Simulation summary

At the r²SCAN level, CsSnClIBr [Pmmm] (1 + 1 superlattice) shows an average electron effective mass of 0.73 mₑ.
According to MS2, a sheet of CdCl2 (two layers, parallel, Cl over Cl) has a theoretical lowest direct bandgap of 4.317 eV.
At the GGA-PBEsol level, Li₂HfTa [No. 25] shows an a of 2.813 Å, a b-axis lattice constant of 5.332 Å, a c of 4.901 Å, a calculated density of 8.431 g cm⁻³, a mean nearest-neighbour (NN) spacing of 2.779 Å and an avg. distance from Ta to its 12 NNs of 2.965 Å.
At the GGA-PBEsol level, Al2AsP [P3m1] (3 + 3 superlattice) shows a Debye temperature derived from elastic moduli of 442.6 K.